Computed values

Formula & Symmetry & Theory & Result \\
\hline
Ga4ZnCa5 & P4/mmm & r²SCAN & real relative permittivity (n² − k²) at 633 nm -10; imaginary part of the relative permittivity at 633 nm 9.8 \\
Ga8Ag2Ir & C2/m & r²SCAN & unscreened Drude ħω_p 4.90 eV; lowest of the three principal unscreened plasma energies 3.68 eV; lowest plasmon frequency 14.40 eV; quasi-static Q_LSPR (−ε_1/ε_2) at 633 nm 0.06; solar absorptance at zero transmittance 33 %; luminous transmittance of a 10 nm thick film 12 % \\
Y6Si2TeS3 & C2/m & r²SCAN & real relative permittivity (n² − k²) at 633 nm 3.4; imaginary part of the relative permittivity at 633 nm 8.7 \\
Gd2CCl & R-3m & r²SCAN & CIE L* 55; CIELAB a* 3; color parameter b* -6; chroma C* 7 \\